Simulation summary

Crystal & Space group & Case & Functional & Remark & Result \\
\hline
MgZn3O4 & P-4m2 & - & HSE06 & - & formation energy -1.82 eV/atom \\
Ba2Ga4Te5Se3 & Pm & - & r²SCAN & - & volume 33.6 Å³/atom \\
NaCaLuH6 & P-6 & ε_biax = -1.5% in the (0001) plane, all other strains zero & PBEsol & without LO-TO splitting & highest zone-center phonon frequency 1245 cm-1 \\
MgIn2SnAs4 & I-42m & - & MACE-MPA-0+D3(BJ) (machine-learned potential) & - & elastic constant C44 26.79 GPa; Poisson's ratio (Hill average) 0.359; longitudinal speed of sound in a polycrystal 4.084 km/s; transverse speed of sound in a polycrystal 1.917 km/s; elastic Debye temperature 211.3 K \\